Simulation summary

With r²SCAN, we obtain for Au substituting for Si at the Σ5 (310)[001] symmetric tilt grain boundary in diamond-cubic Si (substituting for Si 1.0 Å from the boundary plane, charge 0, one solute atom per 0.94 nm²) (remark: not checked against measurements) a dopant or impurity segregation energy, bulk Si substitutional site as zero (negative if trapped) of -0.25 eV.